DFT results

- WSeTe, two-dimensional crystal: GGA-PBE electron affinity 3.36 eV
- rhombohedral ordered Mg0.5Hg0.5S in R3m, biaxially strained by -3% in the (0001) plane: GGA-PBEsol energy relative to the unstrained cell 13.53 meV/atom, mean in-plane stress, positive in tension -2.974 GPa
- orthorhombic Ge2N2O in Cmc21, biaxially strained by -0.5% in the (001) plane: PBE0@PBE computed band gap 5.05 eV
- trigonal PbCdSbCl in P3m1: rev-vdW-DF2 density 6.422 g/cm³, mean distance to the nearest neighbour 2.958 Å, lattice constant a 3.797 Å, lattice constant c 19.75 Å, mean distance from the Sb site to its 3 nearest neighbours 2.891 Å
- InAgO in P4/mmm: LDA elastic constant C44 0.26 GPa
- Nb2CN in R-3m: GGA-PBE (remark: without LO-TO splitting) highest zone-center phonon frequency 671 cm⁻¹
- hexagonal Ga2Y in P6/mmm: GGA-PBEsol elastic constant C44 62.94 GPa, Poisson's ratio (Hill average) 0.209, longitudinal speed of sound in a polycrystal 5.047 km/s, transverse speed of sound in a polycrystal 3.061 km/s, elastic Debye temperature 369.8 K
- Sr2ScNbO6 in I4/m, +3% uniaxial strain along [100], other dimensions held: WC (remark: doubtful: the result may have an error that comes from the set-up or the analysis) mean electron effective mass 0.74 electron masses
- tetragonal GaInHgTe4 in I-4, biaxially strained by +0.75% in the (001) plane: r²SCAN mean electron effective mass 0.12 electron masses
- tetragonal Sn2Ni2La in I4/mmm: LDA density of states within about 0.2 eV of the Fermi level 0.781 states/eV per atom
- cubic Pt4Co3LiO12 in Im-3: PBE+U lattice constant a 7.563 Å
- tetragonal HfLaKO4 in P4/nmm: MACE-MPA-0 (machine-learned potential) elastic constant C44 29.92 GPa, Poisson's ratio (Hill average) 0.284, longitudinal speed of sound in a polycrystal 4.585 km/s, transverse speed of sound in a polycrystal 2.517 km/s, elastic Debye temperature 330.4 K